We ran PBEsol on AlDyO3 perovskite and found that its magnetization M is 1.00 μ_B/atom.
We ran HSE06 on the (100) surface of SrAgCu [I-4m2] (8.5 Å film) (remark: doubtful: it includes the strain energy of another functional's geometry) and found that its surface energy γ is 0.70 J/m^2.